Task: estimate the r²SCAN result for CdSbO₂Cl (Cmcm, #63).
Answer: formation energy -1.34 eV/atom

Q: What does r2SCAN+rVV10 give for strontium oxide (Pm-3m, #221)?
A: The formation energy is -2.68 eV/atom.
Measurements on SrO (rock salt, Fm-3m) find a formation enthalpy of -141 kcal/mol.

Q: What does HSEsol give for K₂Li₃InTe₄ (potassium lithium indium telluride) (P-3m1, #164)?
A: The formation energy is -1.05 eV/atom.

Task: estimate the PBE result for NaGaSi2O6 (C2/c).
Answer: formation energy -2.42 eV/atom

Q: What does r²SCAN give for Ta10W5Re3Sn2 (R-3m)?
A: The formation energy is -0.17 eV/atom.

Task: estimate the r2SCAN+U result for PbFeF5 (C2/c).
Answer: formation energy -2.59 eV/atom

Task: estimate the PBE result for sodium orthoniobate (P2/c, #13).
Answer: formation energy -2.20 eV/atom

Q: What does r²SCAN give for intermetallic LaZnSn (P6₃mc, #186)?
A: The formation energy is -0.72 eV/atom.